{"compound": "titanium nickel arsenide TiNi4As2", "space_group": "P42/mnm", "system": "+3% axial strain along [110] at fixed cross-section", "method": "PBEsol", "mean nearest-neighbour distance [Å]": 2.382, "d_min(Ni–first shell) [Å]": 2.304, "longest Ni–neighbour distance in the first coordination sphere [Å]": 2.588}
{"compound": "Sn3PbSe2Te2", "space_group": "I4/mmm", "system": "+3% biaxial strain in the (001) plane, other dimensions held", "method": "LDA", "remark": "doubtful: the k-mesh, or the interpolation on it, may be too coarse", "mean nearest-neighbour distance [Å]": 3.042, "d_min(Se–first shell) [Å]": 3.050}